Computed values

We ran LAK on r²SCAN geometries on an O atom (bonded to 3 In; 3.34 Å from the defect) at interstitial H (charge +1; as a hydroxyl; nearest metals Ga at 2.5 Å, In at 2.7 Å, In at 2.8 Å, Ga at 3.1 Å and In at 3.1 Å) in amorphous InGaZnO4 (remark: such values missed their lab check; a learned potential made the glass) and found that its ¹⁷O C_Q is 4.40 MHz.